Calculated properties

Formula & Space group & Case & Method & Result \\
\hline
SrMgAsI & R3̄m & - & r2SCAN+rVV10 shifted to the HSE06 gap & n_o(589 nm) 2.54; index of refraction along c at a wavelength of 589 nm 2.49 \\
LaMg2SnN & P4/mmm & - & DFT (r2SCAN) & imaginary part of the interband dielectric function at 0.5 eV 16; imaginary part of the interband dielectric function at 0.75 eV 11; imaginary part of the interband dielectric function at 1 eV 11; imaginary part of the interband dielectric function at 1.25 eV 12; imaginary part of the interband dielectric function at 1.5 eV 13; imaginary part of the interband dielectric function at 2 eV 14 \\
K₂LiSbO₄ & I4̄ & 121Sb Mössbauer effect & DFT (r2SCAN) & isomer shift (IS) at the Sb site relative to InSb 6.08 mm/s; Sb quadrupole coupling constant -1.62 mm/s; V_zz at the Sb nucleus 3.70 ×10²¹ V/m²; Sb-site field-gradient asymmetry parameter 0.00 \\
HgGa₂Se₂ & R3̄m & - & r2SCAN+rVV10 shifted to the HSE06 gap & n_o(589 nm) 3.11; index of refraction along c at a wavelength of 589 nm 3.23 \\